Simulation summary

Within ωB97M-V//ωB97X-D3(BJ), the gas-phase silylation Cu(P(CH3)3)(acac) + Si2H6 → Cu(P(CH3)3)(SiH3) + SiH3OC(CH3)(CHC(CH3)(O)) (acac: acetylacetonate) (remark: not checked against measurements) is found to have an activation enthalpy ΔH‡ at 298 K for the singlet pathway from isolated reactants of 60.0 kJ/mol.
Within ωB97M-V//ωB97X-D3(BJ), the gas-phase protolysis IrCl3 + (CH3)2NNH2 → Ir(CH3N(CH3)NH)Cl2 + HCl (remark: this method missed its lab check on activation energies; strong spin-orbit coupling is left out) is found to have a TS enthalpy relative to isolated reactants (triplet surface, T = 298 K) of -74.5 kJ/mol.
Within CCSD(T)//ωB97X-D3(BJ), the gas-phase ligand exchange TiH3F + SiH4 → TiH4 + SiH3F (remark: not checked against measurements; the saddle lies below the separated products; its basis overbinds saddles with such heavy atoms, so the barrier is probably too low) is found to have an activation enthalpy ΔH‡ at 298 K for the singlet pathway from isolated reactants of 87.8 kJ/mol.
the gas-phase protolysis Si(CH3)(OCH3)3 + CH3OH → Si(OCH3)4 + CH4 was studied in r2SCAN-D4//ωB97X-D3(BJ) (remark: the same calculation in ωB97M-V missed its lab check on activation energies), where its activation enthalpy ΔH‡ at 298 K for the singlet pathway from isolated reactants equals 141.9 kJ/mol.
the gas-phase protolysis RuF5 + HN(CH3)2 → Ru(N(CH3)2)F4 + HF was studied in PW6B95-D3(BJ)//ωB97X-D3(BJ) (remark: the same calculation in ωB97M-V missed its lab check on activation energies; spin-contaminated), where its H(TS) − H(separated reactants) at 298 K on the doublet (S = 1/2) surface equals -56.2 kJ/mol.
the homogeneous gas-phase step Ir(Me-amd)(CO)2 + Cl ⟶ Ir(CH3NC(CH2)NCH3)(CO)2 + HCl, with Me-amd = N,N'-dimethylacetamidinate (Me-amd: N,N'-dimethylacetamidinate) was studied in ωB97M-V//ωB97X-D3(BJ) (remark: this method missed its lab check on activation energies), where its H(TS) − H(separated reactants) at 298 K on the doublet (S = 1/2) surface equals -21.4 kJ/mol.
Within CCSD(T)//ωB97X-D3(BJ), the ligand-exchange pathway from RuOF4 + AlH(CH3)2 to RuH(O)F3 + Al(CH3)2F in the gas phase (remark: not checked against measurements; a far lower saddle may exist; its basis overbinds saddles with such heavy atoms, so the barrier is probably too low) is found to have an activation enthalpy ΔH‡ at 298 K for the singlet pathway from isolated reactants of -41.2 kJ/mol.
Within ωB97M-V//ωB97X-D3(BJ), the gas-phase oxidative addition of CH3CH2I to Pt(CH3)2(CO)2 to form Pt(C2H5)(CH3)2I(CO)2 (remark: this method missed its lab check on activation energies; backside and radical paths weren't searched) is found to have an activation enthalpy ΔH‡ at 298 K for the singlet pathway from isolated reactants of 199.1 kJ/mol.
W(NH2)2Br3 + NH3 → W(NH2)3Br2 + HBr (gas-phase protonolysis) was studied in ωB97M-V//ωB97X-D3(BJ) (remark: this method missed its lab check on activation energies; the saddle lies below the separated products; strong spin-orbit coupling is left out), where its H(TS) − H(separated reactants) at 298 K on the doublet (S = 1/2) surface equals 4.7 kJ/mol.
the ligand-exchange pathway from ReF6 + SiH2Cl2 to ReHF5 + SiHCl2F in the gas phase was studied in ωB97M-V//ωB97X-D3(BJ) (remark: not checked against measurements; strong spin-orbit coupling is left out), where its H(TS) − H(separated reactants) at 298 K on the doublet (S = 1/2) surface equals 78.8 kJ/mol.
the gas-phase ligand exchange MoO2(acac)2 + SiH2I2 → MoO2(acac)I + SiH2IOC(CH3)(CHC(CH3)(O)) (acac: acetylacetonate) was studied in ωB97M-V//ωB97X-D3(BJ) (remark: not checked against measurements; a far lower saddle may exist), where its activation enthalpy ΔH‡ at 298 K for the singlet pathway from isolated reactants equals 25.9 kJ/mol.
Within ωB97M-V//ωB97X-D3(BJ), SiF4 + HBr → SiBrF3 + HF (gas-phase protonolysis) (remark: this method missed its lab check on activation energies) is found to have an activation enthalpy ΔH‡ at 298 K for the singlet pathway from isolated reactants of 159.0 kJ/mol.
Nb(OH)2F3 + H2O → Nb(OH)3F2 + HF (gas-phase protonolysis) was studied in ωB97M-V//ωB97X-D3(BJ) (remark: this method missed its lab check on activation energies; the saddle lies below the separated products; a lower saddle may exist), where its activation enthalpy ΔH‡ at 298 K for the singlet pathway from isolated reactants equals 6.3 kJ/mol.
MoCl3I + HI → MoCl2I2 + HCl (gas-phase protonolysis) was studied in CCSD(T)//ωB97X-D3(BJ) (remark: the same calculation in ωB97M-V missed its lab check on activation energies; part of the path wasn't followed, so the barrier may be higher; its basis overbinds saddles with such heavy atoms, so the barrier is probably too low), where its TS enthalpy relative to isolated reactants (triplet surface, T = 298 K) equals 37.1 kJ/mol.
Within PBE0-D3(BJ)//ωB97X-D3(BJ), the protonolysis reaction MoBr4 + CH3CH(CH3)OH → Mo(CH3CH(CH3)O)Br3 + HBr in the gas phase (remark: the same calculation in ωB97M-V missed its lab check on activation energies; the saddle lies below the separated products) is found to have a TS enthalpy relative to isolated reactants (triplet surface, T = 298 K) of -4.3 kJ/mol.
the gas-phase protolysis TaI5 + CH3CH2OH → Ta(CH3CH2O)I4 + HI was studied in r2SCAN-D4//ωB97X-D3(BJ) (remark: the same calculation in ωB97M-V missed its lab check on activation energies), where its activation enthalpy ΔH‡ at 298 K for the singlet pathway from isolated reactants equals -16.9 kJ/mol.
Within PW6B95-D3(BJ)//ωB97X-D3(BJ), the gas-phase oxidative addition Ir(MeCp) + H2S → IrH(MeCp)(SH) (remark: the same calculation in ωB97M-V missed its lab check on activation energies; strong spin-orbit coupling is left out) is found to have an activation enthalpy ΔH‡ at 298 K for the singlet pathway from isolated reactants of -130.1 kJ/mol.
Rh(CH2CHCH2)(CO)2 + CH3SH → Rh(CH3S)(CO)2 + CH3CHCH2 (gas-phase protonolysis) was studied in PW6B95-D3(BJ)//ωB97X-D3(BJ) (remark: the same calculation in ωB97M-V missed its lab check on activation energies), where its activation enthalpy ΔH‡ at 298 K for the singlet pathway from isolated reactants equals 37.1 kJ/mol.
the gas-phase reaction Hf(CH3O)(MeCp)2(CH3) + HOSiH2OSiH2OH → Hf(OSiH2OSiH2OH)(MeCp)2(CH3) + CH3OH (path: proton relay through the neighboring OH; second reactant: a molecular model of a pair of neighbouring silanols; surface modeled: silica) was studied in r2SCAN-D4//ωB97X-D3(BJ) (remark: not checked against measurements; the direct proton transfer may be lower), where its activation enthalpy ΔH‡ at 298 K for the singlet pathway from isolated reactants equals -13.9 kJ/mol.
Within ωB97M-V//ωB97X-D3(BJ), the ligand-exchange pathway from SiF2(CH2CH3)2 + Zn(C2H5)2 to SiF(CH2CH3)3 + Zn(C2H5)F in the gas phase (remark: not checked against measurements) is found to have an activation enthalpy ΔH‡ at 298 K for the singlet pathway from isolated reactants of 102.9 kJ/mol.
the gas-phase protolysis SiH3N(CH3)2 + CH3CH(CH3)OH → SiH2(N(CH3)2)(OCH(CH3)2) + H2 was studied in PBE0-D3(BJ)//ωB97X-D3(BJ) (remark: the same calculation in ωB97M-V missed its lab check on activation energies), where its activation enthalpy ΔH‡ at 298 K for the singlet pathway from isolated reactants equals 98.6 kJ/mol.
the ligand-exchange pathway from TaH3Cl2 + SiH4 to TaH4Cl + SiH3Cl in the gas phase was studied in ωB97M-V//ωB97X-D3(BJ) (remark: not checked against measurements; the saddle lies below the separated products), where its activation enthalpy ΔH‡ at 298 K for the singlet pathway from isolated reactants equals 80.0 kJ/mol.
B(CH3)3 + PH3 → CH3B(CH3)PH2 + CH4 (gas-phase protonolysis) was studied in PW6B95-D3(BJ)//ωB97X-D3(BJ) (remark: the same calculation in ωB97M-V missed its lab check on activation energies), where its activation enthalpy ΔH‡ at 298 K for the singlet pathway from isolated reactants equals 108.1 kJ/mol.
the ligand-exchange pathway from SiHCl3 + Ga(CH3)3 to SiHCl2CH3 + Ga(CH3)2Cl in the gas phase was studied in CCSD(T)//ωB97X-D3(BJ) (remark: not checked against measurements; its basis overbinds saddles with such heavy atoms, so the barrier is probably too low), where its activation enthalpy ΔH‡ at 298 K for the singlet pathway from isolated reactants equals 96.0 kJ/mol.